[transition-state theory on rev-vdW-DF2//r2SCAN+rVV10] bare Mo(110), MoF6 adsorbed on a full inhibitor layer of ethanol (bound by EtOH → C2H5O* + ½ H2; 5.9 per nm²), 1.54 nm² cell (remark: not checked against measurements; the adsorbed precursor is ionized, so this holds only at about one per cell; with estimated vibrations): Arrhenius parameter E_a of molecular desorption at 400 °C = 1.83 eV, log10[k_des,mol (s⁻¹)] at 250 °C = -2.4, log10[k_des,mol (s⁻¹)] at 400 °C = 1.6, log10[k_des,mol (s⁻¹)] at 550 °C = 4.1
[transition-state theory on optB88-vdW//r2SCAN+rVV10] clean W(110), MoF6 adsorbed on a full inhibitor layer of butanal (bound by butanal → C4H7O* + ½ H2; 4.0 per nm²), 1.48 nm² periodic slab model (remark: not checked against measurements; the adsorbed precursor is ionized, so this holds only at about one per cell; with estimated vibrations): Arrhenius parameter E_a of molecular desorption at 400 °C = 1.00 eV, log10[k_des,mol (s⁻¹)] at 250 °C = 5.6, log10[k_des,mol (s⁻¹)] at 400 °C = 7.8, log10[k_des,mol (s⁻¹)] at 550 °C = 9.2
[transition-state theory on r2SCAN+rVV10] clean Co(0001), MoCl5 adsorbed on a full inhibitor layer of butanethiol (bound by BuSH → C4H9S* + ½ H2; 6.1 per nm²), 1.47 nm² periodic slab model (remark: not checked against measurements; the adsorbed precursor is ionized, so this holds only at about one per cell; with estimated vibrations): Arrhenius parameter E_a of molecular desorption at 400 °C = 1.08 eV, log10[k_des,mol (s⁻¹)] at 250 °C = 6.4, log10[k_des,mol (s⁻¹)] at 400 °C = 8.7, log10[k_des,mol (s⁻¹)] at 550 °C = 10.2
[transition-state theory on ωB97M-V//r2SCAN+rVV10] methylated amorphous SiO2 (a model of SiOCH), with 2.8 Si-CH3 and 1.4 OH per nm², bis(N,N'-diisopropylacetamidinato)manganese adsorbed, 1.45 nm² cell (remark: not checked against measurements; one patch of a glass that a learned potential made; the slab may have a lower form): Arrhenius parameter E_a of molecular desorption at 250 °C = 1.08 eV, log10[k_des,mol (s⁻¹)] at 150 °C = 7.1, log10[k_des,mol (s⁻¹)] at 250 °C = 9.6, log10[k_des,mol (s⁻¹)] at 350 °C = 11.3, log10[k_des,mol (s⁻¹)] at 450 °C = 12.5
[transition-state theory on r2SCAN+rVV10] clean Ru(0001), HfCl4 adsorbed on a full inhibitor layer of acetone (bound by acetone → C3H5O* + ½ H2; 4.4 per nm²), 1.57 nm² periodic slab model (remark: not checked against measurements; it binds more strongly between the inhibitors; rates may be too high at low temperature; the inhibitors move aside, over an unknown barrier; with estimated vibrations): Arrhenius parameter E_a of molecular desorption at 250 °C = 0.64 eV, log10 of the prefactor of molecular desorption in s⁻¹ at 250 °C = 17.6, log10[k_des,mol (s⁻¹)] at 150 °C = 10.0, log10[k_des,mol (s⁻¹)] at 250 °C = 11.4, log10[k_des,mol (s⁻¹)] at 350 °C = 12.4
[transition-state theory on optB88-vdW//r2SCAN+rVV10] native oxide of molybdenum, modeled as amorphous MoO3 with 4.1 OH per nm², tricarbonyl(trimethylenemethane)ruthenium adsorbed on a full inhibitor layer of ethanol (bound by EtOH + OH* → C2H5O* + H2O; 3.4 per nm²), 1.46 nm² periodic slab model (remark: not checked against measurements; one patch of a glass that a learned potential made; with estimated vibrations): Arrhenius parameter E_a of molecular desorption at 250 °C = 0.83 eV, log10[k_des,mol (s⁻¹)] at 150 °C = 7.6, log10[k_des,mol (s⁻¹)] at 250 °C = 9.5, log10[k_des,mol (s⁻¹)] at 350 °C = 10.8
[transition-state theory on optB88-vdW//r2SCAN+rVV10] bare TiN(100), MoCl5 adsorbed on a full inhibitor layer of p-toluidine (bound by toluidine → C7H8N* + ½ H2; 5.6 per nm²), 1.78 nm² cell (remark: not checked against measurements; the adsorbed precursor is ionized, so this holds only at about one per cell; with estimated vibrations): Arrhenius parameter E_a of molecular desorption at 400 °C = 1.13 eV, log10[k_des,mol (s⁻¹)] at 250 °C = 6.0, log10[k_des,mol (s⁻¹)] at 400 °C = 8.4, log10[k_des,mol (s⁻¹)] at 550 °C = 9.9
[transition-state theory on optB88-vdW//r2SCAN+rVV10] clean Rh(111), tricarbonyl(trimethylenemethane)ruthenium adsorbed on a full inhibitor layer of aniline (bound by aniline → C6H6N* + ½ H2; 3.0 per nm²), 0.99 nm² periodic slab model (remark: not checked against measurements; its electronic state is in doubt; r2SCAN+rVV10's magnetism here may be an artefact; with estimated vibrations): Arrhenius parameter E_a of molecular desorption at 250 °C = 0.80 eV, log10[k_des,mol (s⁻¹)] at 150 °C = 8.0, log10[k_des,mol (s⁻¹)] at 250 °C = 9.9, log10[k_des,mol (s⁻¹)] at 350 °C = 11.1
[transition-state theory on ωB97M-V//r2SCAN+rVV10] amorphous HfO2 film surface with an areal OH density of 6.7/nm², tetrakis(dimethylamido)molybdenum adsorbed, 1.19 nm² periodic slab model (remark: not checked against measurements; a structure isn't fully relaxed; one patch of a glass that a learned potential made): Arrhenius parameter E_a of molecular desorption at 250 °C = 1.54 eV, log10[k_des,mol (s⁻¹)] at 150 °C = 5.0, log10[k_des,mol (s⁻¹)] at 250 °C = 8.5, log10[k_des,mol (s⁻¹)] at 350 °C = 10.9, log10[k_des,mol (s⁻¹)] at 450 °C = 12.6
[transition-state theory on optB88-vdW//r2SCAN+rVV10] bare Cu(111), HfCl4 adsorbed on a full inhibitor layer of phenol (bound by phenol → C6H5O* + ½ H2; 4.7 per nm²), less one molecule per cell,, 1.48 nm² cell (remark: not checked against measurements; the inhibitors move aside, over an unknown barrier; with estimated vibrations): Arrhenius parameter E_a of molecular desorption at 250 °C = 0.59 eV, log10[k_des,mol (s⁻¹)] at 150 °C = 9.8, log10[k_des,mol (s⁻¹)] at 250 °C = 11.1, log10[k_des,mol (s⁻¹)] at 350 °C = 12.0
[transition-state theory on rev-vdW-DF2//r2SCAN+rVV10] amorphous Si3N4 surface with 4.3 NH2 nm⁻² and 4.3 NH nm⁻², Mo(C6H6)2 adsorbed on a full inhibitor layer of acetylacetone (enol) (bound by Hacac + NH2* → C5H7O2* + NH3; 3.4 per nm²), 1.16 nm² periodic slab model (remark: not checked against measurements; a structure isn't fully relaxed; one patch of a glass that a learned potential made; the slab has a lower form; with estimated vibrations): Arrhenius parameter E_a of molecular desorption at 250 °C = 0.43 eV, log10[k_des,mol (s⁻¹)] at 150 °C = 11.3, log10[k_des,mol (s⁻¹)] at 250 °C = 12.3, log10[k_des,mol (s⁻¹)] at 350 °C = 12.9
[transition-state theory on optB88-vdW//r2SCAN+rVV10] bare cubic TaN(100), distorted, tricarbonyl(1,3-cyclohexadiene)ruthenium adsorbed, 1.54 nm² cell (remark: not checked against measurements; a structure isn't fully relaxed; its electronic state is in doubt; the ideal slab's distortion is peculiar to this cell): Arrhenius parameter E_a of molecular desorption at 250 °C = 2.89 eV, log10[k_des,mol (s⁻¹)] at 150 °C = -12.5, log10[k_des,mol (s⁻¹)] at 250 °C = -5.9, log10[k_des,mol (s⁻¹)] at 350 °C = -1.4, log10[k_des,mol (s⁻¹)] at 450 °C = 1.7
[transition-state theory on HSE06-D3(BJ)//r2SCAN+rVV10] amorphous Al2O3 with 7.2 F per nm², tricarbonyl(2,3-dimethylbutadiene)ruthenium adsorbed, 1.11 nm² cell (remark: not checked against measurements; one patch of a glass that a learned potential made; the slab has a lower form): Arrhenius parameter E_a of molecular desorption at 250 °C = 1.13 eV, log10[k_des,mol (s⁻¹)] at 150 °C = 5.1, log10[k_des,mol (s⁻¹)] at 250 °C = 7.7, log10[k_des,mol (s⁻¹)] at 350 °C = 9.4, log10[k_des,mol (s⁻¹)] at 450 °C = 10.6
[transition-state theory on HSE06-D3(BJ)//r2SCAN+rVV10] hydroxylated rutile SnO2(110), with 4.7 terminal OH and 4.7 bridging OH per nm², tetrakis(dimethylamido)hafnium adsorbed, 1.29 nm² periodic slab model (remark: not checked against measurements; a lower, reacted state exists; an electron probably moves on adsorption; its electronic state is in doubt; sensitive to the slab's thickness): Arrhenius parameter E_a of molecular desorption at 250 °C = 0.81 eV, log10[k_des,mol (s⁻¹)] at 150 °C = 11.1, log10[k_des,mol (s⁻¹)] at 250 °C = 13.0
[transition-state theory on rev-vdW-DF2//r2SCAN+rVV10] dimerized Si(100)-(2×1) slab bearing one OH per dimer along one side of the row and one H per dimer along the other, HfCl4 adsorbed on a full inhibitor layer of (dimethylamino)trimethylsilane (bound by SiMe3(NMe2) + H* → SiC3H9* + C2H7N; 3.4 per nm²), less one molecule per cell,, 1.18 nm² periodic slab model (remark: not checked against measurements; with estimated vibrations): Arrhenius parameter E_a of molecular desorption at 250 °C = 0.80 eV, log10[k_des,mol (s⁻¹)] at 150 °C = 8.6, log10[k_des,mol (s⁻¹)] at 250 °C = 10.5, log10[k_des,mol (s⁻¹)] at 350 °C = 11.7
[transition-state theory on r2SCAN+rVV10] disordered RuO2 on Ru(0001) with an OH density of 3.8 nm⁻² (ruthenium native-oxide model), MoCl5 adsorbed on a full inhibitor layer of 3-hexyne (bound by hexyne → C6H10*; 0.6 per nm²), 1.57 nm² periodic slab model (remark: not checked against measurements; its electronic state is in doubt; one patch of a glass that a learned potential made; with estimated vibrations): Arrhenius parameter E_a of molecular desorption at 400 °C = 2.18 eV, log10 of the prefactor of molecular desorption in s⁻¹ at 400 °C = 19.0, log10[k_des,mol (s⁻¹)] at 250 °C = -2.1, log10[k_des,mol (s⁻¹)] at 400 °C = 2.7, log10[k_des,mol (s⁻¹)] at 550 °C = 5.6